Calculated properties

## amorphous In-Ga-Zn-O (In:Ga:Zn = 3:2:1), In atom (with a share of the trapped electrons; neighbours O at 2.11, 2.13, 2.14, 2.16 and 2.46 Å; nearest metal In at 2.96 Å; 2.21 Å from the defect) at an O vacancy with one H 2.0 Å away (charge -1; as H on metal; the missing O was bonded to 3 In and 1 Ga; the metals nearest to the vacant site are Ga at 1.8 Å, In at 1.8 Å, In at 2.2 Å, In at 2.4 Å and Ga at 3.8 Å)
LAK on r²SCAN geometries results
remark: such values missed their lab check, which had only other elements; a learned potential made the glass; it may ionize in a larger cell; metals trap two of the electrons, and in HSE06 such forms are almost never as stable as charge +1
QCC C_Q for In-115: 150 MHz
electric field gradient asymmetry parameter: 0.70

## O vacancy with added 2 F near the interface of SiO2 on Si0.75Ge0.25(001) strained to Si, located in Si0.75Ge0.25, interface 1 at a distance of 0.3 Å
HISS results
remark: one site in one model; shallow levels aren't counted; includes a wider rearrangement of the stack
equilibrium defect charge state across the full band gap of Si0.75Ge0.25: 0.00 e

## amorphous SiO2 with 4.1 OH per nm², band of the bend of OH bonded to Si (mixed with the motion of the slab's own bonds; Si-O stretch of OH bonded to Si; the 2nd highest in wavenumber of 3 such; one mode per cell) at the reacting site before the step O-H* + SiMe3(NMe2) → O-SiMe2(NMe2)* + CH4, 1.5 nm² cell
PBEsol results
remark: not checked against measurements; one small patch, and a learned potential made the glass; less sure, as it couples to atoms that were held; rough, from few k-points
infrared intensity per cell, sum of the two in-plane polarizations: 190 km/mol

## YF3(010) with one added YF3 unit, reaction YCl2* + F* → YFCl2(g) at the added Y atom (originally bonded to 6 F), 1.66 nm² cell
HSE06-D3(BJ)//r²SCAN+rVV10 results
remark: not checked against measurements
energy cost of releasing the etch product from the surface into the gas phase: 3.08 eV